First-principles data

amorphous mixed oxide of indium, gallium and zinc in the atomic proportions 2:1:2, 16 O atoms (those within 4 Å of the defect) at an O vacancy holding two H (charge 0; as two H on metals; the missing O was bonded to 3 In and 1 Zn; nearest metals In at 2.0 Å, Zn at 2.1 Å, In at 2.2 Å, In at 2.3 Å and Zn at 3.6 Å)
functional: r²SCAN
remark: not checked against measurements; a learned potential made the glass
mean initial-state ΔEB(O 1s) relative to the same atoms with no defect: -0.06 eV

Pd(100) slab, initially bare, with Cl surface coverage of 9.9 atoms per square nanometre, removal of one surface atom as PdCl2(g), 1.21 nm² surface cell
functional: r2SCAN+rVV10
remark: not checked against measurements; an upper bound; its electronic state is in doubt; r2SCAN+rVV10's magnetism here may be an artefact
removal energy at the easiest site found, with any ligands taken from the surface: 2.94 eV